crystal & symmetry & case & method & result \\
\hline
YHBrI & No. 186 & -1% uniaxial strain along [0001] & r2SCAN+D3(BJ) & lowest zone-centre optic mode frequency (negative when imaginary) 18.30 cm-1 \\
Mn3Co & P63/mmc & - & SevenNet-0 (machine-learned potential) & lowest zone-centre optic mode frequency (negative when imaginary) 72.51 cm-1 \\
Ti$_3$AlB & No. 221 & - & GGA-PBEsol & lowest zone-centre optic mode frequency (negative when imaginary) 200.1 cm-1 \\
MgZn$_3$O$_4$ & No. 65 & - & GGA-PBEsol & lowest zone-centre optic mode frequency (negative when imaginary) 134.0 cm-1; orientation-averaged phonon thermal conductivity at 300 K 8.978 W m⁻¹ K⁻¹; mean κ$_{lat}$ of the monoisotopic crystal at T = 300 K 9.073 W m⁻¹ K⁻¹ \\